Calculated properties

InGaZnO$_4$ in the amorphous phase, Zn atom (neighbours O at 1.91, 1.97, 2.07 and 2.11 Å; nearest metal Ga at 2.85 Å; 5.99 Å from the defect) at an O vacancy (charge +1; the missing O was bonded to 2 Ga and 1 Zn; nearest metals Ga at 1.1 Å, Zn at 2.1 Å, Ga at 2.8 Å, Ga at 3.0 Å and Ga at 3.2 Å); HSE06 on r2SCAN geometries (remark: a learned potential made the glass; this form is never the stable one in HSE06); s-like net spin within the atom's PAW radius -0.001 electrons; p component of the local spin magnetization in the PAW sphere 0.003 electrons; n$_d$↑ − n$_d$↓ in the atom's PAW sphere 0.012 electrons
amorphous In-Ga-Zn-O (In:Ga:Zn = 5:1:6), O atom (neighbours Zn at 2.05 Å (which has 4 O), In at 2.30 Å (5 O), In at 2.33 Å (5 O); H at 0.972 Å; 0.97 Å from the defect) at an O vacancy holding two H (charge +1; as one H on metal and a hydroxyl; the missing O was bonded to 2 In and 1 Ga; nearest metals Ga at 1.9 Å, In at 2.4 Å, In at 2.5 Å, Zn at 3.2 Å and Zn at 3.7 Å); LAK on r2SCAN geometries (remark: a learned potential made the glass; this form is never the stable one in HSE06); s-like net spin within the atom's PAW radius 0.004 electrons; p component of the local spin magnetization in the PAW sphere 0.047 electrons
amorphous In-Ga-Zn oxide (In:Ga:Zn = 1:3:2), Ga atom (neighbours O at 1.83, 1.83 and 1.88 Å; H at 1.56 Å; nearest metal Zn at 2.88 Å; 1.56 Å from the defect) at an O vacancy holding one H (charge 0; as H on metal; the missing O was bonded to 2 Ga and 1 Zn; nearest metals Ga at 1.7 Å, Zn at 1.9 Å, Ga at 1.9 Å, Ga at 2.9 Å and Zn at 3.5 Å); HSE06 on r2SCAN geometries (remark: a learned potential made the glass; this form is never the stable one in HSE06); s-like net spin within the atom's PAW radius 0.025 electrons; p component of the local spin magnetization in the PAW sphere 0.028 electrons; n$_d$↑ − n$_d$↓ in the atom's PAW sphere 0.006 electrons
amorphous In-Ga-Zn-O (In:Ga:Zn = 1:2:1), Ga atom (neighbours O at 1.81, 1.82 and 1.90 Å; nearest metal Zn at 2.78 Å; 1.78 Å from the defect) with the most spin in its sphere at an O vacancy (charge +1; the missing O was bonded to 1 In, 2 Ga and 1 Zn; nearest metals Ga at 1.8 Å, In at 1.9 Å, Ga at 2.1 Å, Zn at 2.5 Å and Zn at 3.5 Å); LAK on r2SCAN geometries (remark: a learned potential made the glass; this form is never the stable one in HSE06); s-like net spin within the atom's PAW radius 0.053 electrons; p component of the local spin magnetization in the PAW sphere 0.090 electrons; n$_d$↑ − n$_d$↓ in the atom's PAW sphere 0.018 electrons
amorphous In-Ga-Zn-O (In:Ga:Zn = 1:4:1), H atom (neighbours Zn at 1.74 Å (which has 4 O), Zn at 1.76 Å (4 O); nearest O at 2.28 and 2.42 Å) with the most spin in its sphere at interstitial H (charge 0; as H on metal; nearest metals Zn at 1.7 Å, Zn at 1.8 Å, Ga at 2.9 Å, Ga at 3.0 Å and In at 3.1 Å); HSE06 on r2SCAN geometries (remark: a learned potential made the glass; the structure isn't a minimum in HSE06; this form is never the stable one in HSE06); s-like net spin within the atom's PAW radius 0.226 electrons
amorphous In-Zn-O with In:Zn = 1:5, Zn atom (neighbours O at 1.89, 1.92 and 2.07 Å; H at 1.71 Å; nearest metal Zn at 2.69 Å; 1.71 Å from the defect) at interstitial H (charge 0; as H on metal; nearest metals Zn at 1.7 Å, Zn at 1.8 Å, Zn at 2.1 Å, Zn at 3.0 Å and Zn at 3.1 Å); DFT-r2SCAN (remark: a learned potential made the glass; the structure isn't a minimum in HSE06; this form is never the stable one in HSE06); s-like net spin within the atom's PAW radius 0.001 electrons; p component of the local spin magnetization in the PAW sphere 0.020 electrons; n$_d$↑ − n$_d$↓ in the atom's PAW sphere 0.032 electrons
Ga$_2$O$_3$ in the amorphous phase, Ga atom (neighbours O at 1.90, 1.90, 1.92, 1.99 and 2.00 Å; nearest metal Ga at 2.84 Å; 3.65 Å from the defect) at an O vacancy (charge +1; the missing O was bonded to 3 Ga; nearest metals Ga at 1.7 Å, Ga at 2.1 Å, Ga at 2.4 Å, Ga at 2.6 Å and Ga at 3.3 Å); LAK on r2SCAN geometries (remark: a learned potential made the glass; this form is never the stable one in HSE06); s-like net spin within the atom's PAW radius 0.002 electrons; p component of the local spin magnetization in the PAW sphere 0.002 electrons; n$_d$↑ − n$_d$↓ in the atom's PAW sphere 0.001 electrons
amorphous Ga-Zn-O with Ga:Zn = 5:1, H atom (neighbours Ga at 1.56 Å (which has 3 O), Zn at 1.98 Å (4 O), Zn at 2.03 Å (4 O); nearest O at 2.36 and 2.45 Å) at an O vacancy holding one H (charge 0; as H on metal; the missing O was bonded to 2 Ga and 2 Zn; nearest metals Zn at 1.8 Å, Ga at 1.9 Å, Zn at 2.2 Å, Ga at 2.3 Å and Ga at 3.2 Å); HSE06 on r2SCAN geometries (remark: a learned potential made the glass; this form is never the stable one in HSE06); s-like net spin within the atom's PAW radius 0.002 electrons
amorphous In-Ga oxide (In:Ga = 1:5), O atom (neighbours Ga at 1.86 Å (which has 3 O), In at 2.10 Å (6 O), In at 2.18 Å (5 O); 3.17 Å from the defect) at an O vacancy holding one H (charge 0; as H on metal; the missing O was bonded to 1 In and 2 Ga; nearest metals Ga at 1.8 Å, Ga at 2.0 Å, In at 2.1 Å, Ga at 3.6 Å and Ga at 3.6 Å); LAK on r2SCAN geometries (remark: a learned potential made the glass; it may ionize in a larger cell; this form is never the stable one in HSE06); s-like net spin within the atom's PAW radius 0.008 electrons; p component of the local spin magnetization in the PAW sphere 0.076 electrons
amorphous Ga-Zn-O with Ga:Zn = 2:1, Zn atom (neighbours O at 1.95, 1.96, 2.03 and 2.46 Å; nearest metal Zn at 3.01 Å; 2.07 Å from the defect) at an O vacancy holding one H (charge 0; as H on metal; the missing O was bonded to 2 Ga and 2 Zn; nearest metals Ga at 1.9 Å, Zn at 2.1 Å, Ga at 2.1 Å, Zn at 3.2 Å and Ga at 3.2 Å); LAK on r2SCAN geometries (remark: a learned potential made the glass; this form is never the stable one in HSE06); s-like net spin within the atom's PAW radius 0.010 electrons; p component of the local spin magnetization in the PAW sphere 0.011 electrons; n$_d$↑ − n$_d$↓ in the atom's PAW sphere 0.007 electrons
amorphous In-Ga-Zn-O (In:Ga:Zn = 1:3:6), In atom (neighbours O at 2.07, 2.07, 2.12, 2.13 and 2.20 Å; nearest metal Zn at 3.18 Å; 5.12 Å from the defect) at an O vacancy (charge +1; the missing O was bonded to 2 Ga and 1 Zn; nearest metals Ga at 1.1 Å, Ga at 2.1 Å, Zn at 2.4 Å, Zn at 3.1 Å and Zn at 3.6 Å); HSE06 on r2SCAN geometries (remark: a learned potential made the glass; this form is never the stable one in HSE06); s-like net spin within the atom's PAW radius 0.001 electrons; p component of the local spin magnetization in the PAW sphere 0.001 electrons; n$_d$↑ − n$_d$↓ in the atom's PAW sphere 0.001 electrons
amorphous In-Ga-Zn-O (In:Ga:Zn = 2:1:2), In atom (neighbours O at 2.08, 2.09, 2.11, 2.28 and 2.34 Å; nearest metal Zn at 3.04 Å; 4.16 Å from the defect) at an O vacancy (charge +1; the missing O was bonded to 1 In and 3 Zn; nearest metals Zn at 1.5 Å, Zn at 2.1 Å, In at 2.5 Å, Zn at 3.5 Å and Ga at 3.6 Å); LAK on r2SCAN geometries (remark: a learned potential made the glass; it may ionize in a larger cell; this form is never the stable one in HSE06); s-like net spin within the atom's PAW radius 0.003 electrons; p component of the local spin magnetization in the PAW sphere 0.000 electrons; n$_d$↑ − n$_d$↓ in the atom's PAW sphere 0.000 electrons
amorphous In-Ga-Zn-O (In:Ga:Zn = 4:2:3), Zn atom (neighbours O at 1.97, 1.98, 2.15 and 2.20 Å; nearest metal In at 3.06 Å; 2.03 Å from the defect) at an O vacancy (charge +1; the missing O was bonded to 3 In and 1 Zn; nearest metals Zn at 2.0 Å, In at 2.1 Å, In at 2.6 Å, In at 3.1 Å and Zn at 3.6 Å); HSE06 on r2SCAN geometries (remark: a learned potential made the glass; it may ionize in a larger cell; this form is never the stable one in HSE06); s-like net spin within the atom's PAW radius 0.018 electrons; p component of the local spin magnetization in the PAW sphere 0.011 electrons; n$_d$↑ − n$_d$↓ in the atom's PAW sphere 0.002 electrons
amorphous In-Ga-Zn-O (In:Ga:Zn = 2:1:1), O atom (neighbours Zn at 1.86 Å (which has 3 O), In at 2.21 Å (6 O), In at 2.22 Å (5 O), In at 2.29 Å (5 O); 2.74 Å from the defect) at an O vacancy (charge +1; the missing O was bonded to 3 In and 1 Zn; nearest metals In at 2.0 Å, Zn at 2.1 Å, In at 2.3 Å, In at 2.3 Å and In at 3.7 Å); HSE06 on r2SCAN geometries (remark: a learned potential made the glass; it may ionize in a larger cell; this form is never the stable one in HSE06); s-like net spin within the atom's PAW radius 0.009 electrons; p component of the local spin magnetization in the PAW sphere 0.048 electrons